Simulation summary

We ran HSE06 ΔSCF on r²SCAN+rVV10 geometries on a surface Hf atom (bonded to 6 O, and to Cl of the adsorbate; 1.9 Å below the adsorbate-free surface's top heavy atom; one of 2 alike) beside intact adsorbed MoOCl4 on hydroxylated monoclinic HfO2(-111) surface (2.3 terminal OH/nm², 2.3 bridging OH/nm²) (coverage 0.76 per nm²) (remark: its lab check passed, but had no case like this; partly dissociated, with a bond stretched by over 18%; a bond of the surface opens; less sure for a transition metal in a compound) and found that its Hf 4f7/2 BE shift from the substrate signal is -0.06 eV.